## TiSnO4 (space group Pmn21)
HSE06 results
computed smallest direct gap: 3.49 eV
computed E$_{gap}$ with SO coupling: 3.50 eV

## rhombohedral Co3 Sn2 Ti2 (space group R3m)
r2SCAN results
elongation of the Wulff shape: 1
ECS flatness: 1.061
largest {hkl} Wulff area fraction: 31 %
area-averaged γ of the equilibrium crystal shape (ECS): 1.86 J/m²
5 nm particle formation energy: -0.126 eV/atom
degree of sphericity of the equilibrium crystal habit: 0.95

## rhombohedral Bi3 In1 S6 (space group R3m)
r2SCAN results
volume: 26.3 Å³/atom

## kravtsovite (PdAg$_2$S), (310) surface plane
r2SCAN results
E$_{surf}$: 0.72 J/m²